First-principles data

atomic H coadsorbed with a pre-existing Nb adlayer (16.9 atoms nm⁻²) on Si-terminated NbSi2(10-12), 1.53 nm² cell; optB88-vdW//rev-vdW-DF2 (remark: the same calculation in rev-vdW-DF2 missed its lab check on clean surfaces; the surface itself rearranges; the layer rearranges into a lower form than its reference; an adsorbed state may be short-lived; the layer is metastable); E_form (ref. H2(g)): -0.90 eV; E_ads − E_ads(clean surface), positive if weaker: -0.47 eV
hydroxylated α-Al2O3(0001), with 15.3 bridging OH per nm², band of the Al-O stretch of OH bonded to two Al (mixed with the bend of OH bonded to two Al; the lower in wavenumber of 2 such; one mode per cell) at the reacting site after the step O-H* + Hf(MeCp)2Me(OMe) → O-Hf(MeCp)2(OMe)* + CH4, 1.4 nm² cell; PBEsol (remark: not checked against measurements; the product may have lower forms; less sure, as it couples to atoms that were held); absolute IR intensity A per cell (E-field perpendicular to the surface): 11 km/mol
chlorinated m-HfO2(-111), Cl areal density 9.2 × 10¹⁴ cm⁻², reaction Hf* + 4 Cl* + SMe2(g) → Hf vacancy + HfCl4(SMe2)(g) at a top Hf atom (originally bonded to 4 O and 3 Cl), 1.31 nm² cell; r2SCAN+rVV10 (remark: not checked against measurements; includes the strain of a crowded layer; may include a rearrangement of the surface); overall energy of reaction per atom etched: 0.67 eV
CH3OH/Rh(111) with 1.9 EtCp nm⁻² preadsorbed, 1.57 nm² cell; RPBE//rev-vdW-DF2 (remark: the same calculation in rev-vdW-DF2 missed its lab check on clean surfaces; the clean surface's cell may differ in width; it binds differently on the clean surface); E_ads − E_ads(clean surface), positive if weaker: 0.05 eV
gas-phase abstraction reaction between Zr(N(CH3)2)4 and OH producing Zr(CH3NCH2)(N(CH3)2)3 plus H2O; ωB97M-V//ωB97X-D3(BJ) (remark: this method missed its lab check on transition metals' reaction enthalpies); Δ_rH(298 K): -124.7 kJ/mol; reaction free energy ΔG at 100 °C and 1 bar: -127.7 kJ/mol; reaction free energy ΔG at 200 °C and 1 bar: -129.2 kJ/mol; reaction free energy ΔG at 300 °C and 1 bar: -130.8 kJ/mol; reaction free energy ΔG at 400 °C and 1 bar: -132.5 kJ/mol
reaction Ru(dmbd)(CO)3* → Ru(CH3C(CH2)C(CH2)CH2)(CO)3* + H* on Al-terminated RuAl(100) precovered with 1.9 CH3CH(CH2)CH3 per nm², 1.61 nm² cell, dmbd: 2,3-dimethylbutadiene; rev-vdW-DF2 (remark: this method missed its lab check on clean surfaces' barriers; DFT didn't follow the whole path; it binds differently on the clean surface); E_TS(covered) − E_TS(clean), both relative to the gas phase: 0.32 eV
CoSi2 (#225), random distribution of silicon vacancies, 12.1 per 100 lattice sites, or 18% of the Si sites, begun with parallel moments, atoms at rest, averaged over directions; LDA + Kubo-Greenwood on PBEsol geometries (remark: the true value may be far higher, owing to localization; the lattice partly rebuilt itself on relaxing; a cell changed shape, which a film might not allow; not fully relaxed); ρ_0↑ (↑ = spin parallel to the starting moments): 520 uOhm cm; spin-resolved residual resistivity for spin opposite to the starting magnetization: 520 uOhm cm
wurtzite InN (P63mc), W on In's site, charge +3, no free-carrier scattering, 1e20 defects/cm³, averaged over directions; PBEsol (partly with r2SCAN force constants) + T-matrix and Boltzmann transport (remark: the same calculation in r2SCAN missed its lab check on dopants that give free carriers; the defect's scattering is probably a little low; from a small supercell, whose images affect the defect strongly; the host's gap nearly or wholly closes in this functional); κ_L (300 K, boundary MFP 20 nm): 8.36 W/m·K; κ_L (300 K, boundary MFP 100 nm): 16.7 W/m·K; κ_L (300 K, boundary MFP 1000 nm): 30.2 W/m·K
AlN(0001) surface with three F atoms per four surface Al atoms, surface F atom (bonded to Al; 0.1 Å below the adsorbate-free surface's top heavy atom; one of 5 alike) beside intact adsorbed pyridine, coverage 1.00 per nm²; PBEsol ΔSCF on r2SCAN+rVV10 geometries (remark: its lab check passed, but had no case like this; the slab has an unscreened polarization field; the slab's own field lowers the top's lines by roughly 0.55 eV against the substrate's; a bond of the surface opens); F 1s core ionization energy (relative to the vacuum level of the surface with no adsorbate, calibrated using one experimental peak): 690.21 eV
three-coordinate Ge site (all three neighbors Si) close to the interface in SiO2-covered unstrained Si0.75Ge0.25(001), 0.5 Å into the Si0.75Ge0.25 from interface 2, total charge 0, reaction: Ge• + NH3 → Ge-NH2 + H; RPBE + transition-state theory with a kT/h prefactor (remark: one path at one site in one model; the bonds that change differ from those named; the released atom ends up bonded, not free; the products have a lower arrangement; not checked against measurements); log10(k_reverse [s⁻¹]) at 125 °C, incl. ZPE: 9.2; log10(k_reverse [s⁻¹]) at 400 °C, incl. ZPE: 11.0
Si2CN4 (#41), Fe_i defect; r²SCAN; Bader charge on Fe for defect charge state q = +2: 1.34 e; Bader charge on Fe for defect charge state q = +1: 1.12 e; Bader charge on Fe for defect charge state q = 0: 0.90 e; Bader charge on Fe for defect charge state q = -1: 1.12 e; Bader charge on Fe for defect charge state q = -2: 0.97 e; Bader charge on Fe for defect charge state q = -3: 0.83 e
SiC (polytype 4H, P63mc) with 7.6×10²⁰ cm⁻³ of O impurities at 1.56% occupancy of the C sublattice, periodic array of neutral dopants, site beside 4 Si (quasi-cubic), at the undoped r2SCAN lattice, third-lowest competing form, site symmetry 3m; r²SCAN (remark: not checked against measurements); energy relative to the preferred form with site symmetry m: 0.39 eV; ⟨d_NN⟩ around O: 2.005 Å; shortest O nearest-neighbor distance: 1.907 Å; longest first-neighbour distance around the oxygen atom: 2.037 Å; distance of O from the ideal lattice position: 0.07 Å
gaseous LaOCl, name: chlorooxolanthanum; G0W0@ωB97X-D3(BJ)//ωB97X-D3(BJ) (remark: not checked against measurements); E_B of occupied level 1 (numbered from the HOMO, degenerate levels grouped): 9.1 eV; E_B of occupied level 2 (numbered from the HOMO, degenerate levels grouped): 9.5 eV; E_B of occupied level 3 (numbered from the HOMO, degenerate levels grouped): 9.8 eV; E_B of occupied level 4 (numbered from the HOMO, degenerate levels grouped): 10.6 eV; E_B of occupied level 5 (numbered from the HOMO, degenerate levels grouped): 11.0 eV; E_B of occupied level 6 (numbered from the HOMO, degenerate levels grouped): 21.5 eV
amorphous indium zinc oxide with an atomic In:Zn ratio of 1:1, In atom (with a share of the trapped electrons; neighbours O at 2.15, 2.28, 2.28 and 2.30 Å; nearest metal In at 2.96 Å; 5.11 Å from the defect) at interstitial H (charge -1; as a hydroxyl; nearest metals Zn at 2.6 Å, Zn at 2.6 Å, In at 2.7 Å, In at 2.7 Å and Zn at 3.0 Å); r²SCAN (remark: such values missed their lab check, which had only other elements; a learned potential made the glass; it may ionize in a larger cell; metals trap two of the electrons, and in HSE06 such forms are almost never as stable as charge +1; includes a lasting rearrangement of the glass; the sign means little, as η is near 1); ¹¹⁵In quadrupolar coupling constant C_Q: -197 MHz; electric-field-gradient (EFG) asymmetry η: 0.93
HfSiO4 (#141), v_Hf-Si_Hf associate, charge -4, C2 symmetry; RPBE at r2SCAN's lattice; mean Si–O distance (defect Si to 2 O neighbours): 1.604 Å
P-doped 2H-WSe2 (P63/mmc) with 2.08% of Se sites substituted (6.7×10²⁰ cm⁻³), bulk layered crystal, periodic array of neutral dopants, at the undoped r2SCAN+rVV10 lattice, no spin-orbit coupling; LAK on r2SCAN+rVV10 geometries (remark: not checked against measurements); energy of the VBM above the Fermi level for the undoped host at the same hole concentration, assuming rigid bands: 0.300 eV; density of states at the Fermi energy for a rigid-band model of the pristine host with equal hole density: 5.2e+21 per eV per cm³